Computed values

With hybrid DFT (HSE06), we obtain for AlAs3S5Cl4 (space group P21/m) a calculated least direct gap of 3.15 eV and a calculated band gap with spin-orbit coupling of 3.12 eV.
With hybrid DFT (HSE06), we obtain for NaAg2TeCl8 (space group P2/m) a calculated least direct gap of 0.36 eV.
Calculations on K2Ca(SeO3)2 (space group R-3m) with hybrid DFT (HSE06) yield a calculated least direct gap of 5.86 eV and a calculated band gap with spin-orbit coupling of 5.80 eV.
Calculations on Ag2As2O7 (space group C2/c) with hybrid DFT (HSE06) yield a calculated least direct gap of 2.21 eV.
With hybrid DFT (HSE06), we obtain for Cs2Tl4O7 (space group P-31m) a calculated least direct gap of 1.15 eV, a calculated band gap with spin-orbit coupling of 1.07 eV and a calculated least direct gap with spin-orbit coupling of 1.11 eV.
Calculations on NaLiMnO3 (space group C2/m) with hybrid DFT (HSE06) yield a calculated least direct gap of 3.78 eV.
Calculations on Lu(OH)3 (space group R-3) with hybrid DFT (HSE06) yield a calculated least direct gap of 6.67 eV, a calculated band gap with spin-orbit coupling of 6.58 eV and a calculated least direct gap with spin-orbit coupling of 6.62 eV.
Calculations on Ca2MnAl2Si4BO16 (space group P-1) with hybrid DFT (HSE06) yield a calculated least direct gap of 1.40 eV.
With hybrid DFT (HSE06), we obtain for CuMgO2 (space group P21/m) a calculated least direct gap of 3.57 eV.
Calculations on NdNpO4 (space group R-3m) with hybrid DFT (HSE06) (remark: 4f levels left out) yield a calculated least direct gap of 2.48 eV.
Calculations on K4ZnO3 (space group P-1) with hybrid DFT (HSE06) yield a calculated least direct gap of 3.24 eV and a calculated band gap with spin-orbit coupling of 3.24 eV.
Calculations on CaIrCl6 (space group C2/m) with r²SCAN+rVV10 yield a calculated least direct gap of 0.42 eV.